Simulation summary

DFT-PBEsol gives the Co_Cu defect in tetragonal BaYCu2O5 (P4/mmm) (substituted fraction x = 1/8) (remark: doubtful) a net spin moment of the cell of 0.062 μB.